Computed values

Within SevenNet-0 (machine-learned potential), Fe$_{3}$CuBi$_{2}$Sb$_{2}$Te$_{4}$ (space group Pm, No. 6) (superlattice period 1 + 1) (remark: not the ground state; doubtful: it relaxed to a cell whose proportions differ from the given one's by over 8%) is found to have a G$_{H}$ of 6.55 GPa, a Young's modulus (Voigt–Reuss–Hill average) of 18.26 GPa, an ω$_{max}$(Γ) of the simulation cell of 236.7 cm⁻¹, a Poisson's ratio (Hill) of 0.395, an isotropic aggregate V$_{P}$ of 2.458 km s⁻¹ and an isotropic aggregate V$_{S}$ of 1.024 km s⁻¹.